First-principles data

| crystal | symmetry | functional | shear modulus [GPa] | Young's modulus of elasticity [GPa] |
|---|---|---|---|---|
| Ca2Cu3Mn3Ti2Tc6O24 | P2 | r²SCAN+U | 84 | 222 |
| Cr25Ge3 | P-4m2 | r²SCAN | 108 | 214 |
| BiSe3Si | R-3 | r²SCAN+rVV10 | 15 | 37 |
| FeMnO6Sc2 | Cm | r²SCAN+U | 82 | 214 |
| Cs3TlI4 | R-3m | r²SCAN+rVV10 | 5 | 13 |
| Fe2GeSiY | I4mm | r²SCAN | 66 | 168 |
| Fe4Ir6Sn8Ta7Ti | P-4m2 | GGA-PBEsol | 84 | 220 |
| B2CoFe4Si | I4/mcm | r²SCAN | 110 | 280 |
| S9Sc4Zr5 | P-6m2 | r²SCAN+rVV10 | 83 | 206 |
| Mn13N24Si11 | P-4 | r²SCAN | 92 | 237 |
| BaI6K2Mg | Cmc21 | r²SCAN | 4 | 12 |
| β-As2Mg3 | P-3m1 | r²SCAN+rVV10 | 28 | 73 |